Simulation summary

r²SCAN+rVV10//rev-vdW-DF2 predicts that the reaction HF* → F* + H* on Ru/Si-terminated CsCl-type RuSi(110) precovered with 10.3 F per nm² (0.97 nm² cell) (remark: the same calculation in rev-vdW-DF2 missed its lab check on clean surfaces' barriers; the layer has a lower arrangement that the search missed; the barrier may be too high, as the path starts above the reactants' lowest state; the surface itself rearranges; counts from the reactant's rearranged layer; the top may be too high, as its layer is in a higher form than the reactant's; the search may have missed a lower arrangement of the layer; may include a further rebuilding of the surface; the layer is metastable; a lower path, on which other bonds change too, may exist; it binds differently on the clean surface) has an energy of the transition state less that on the clean surface, both relative to the gas of 1.18 eV. r²SCAN+rVV10 predicts that the band of the Ir-O stretch of O bonded to Ir and Mo (2 modes per cell) at the reacting site after the step MoO2Cl2 → MoO2Cl* + Cl* on bare Ir(111) (1.0 nm² cell) (remark: such values missed their lab check in r2SCAN+rVV10; the product may have lower forms) has a harmonic wavenumber of the band's lowest mode of 358 cm-1 and a harmonic wavenumber of the band's highest mode of 391 cm-1.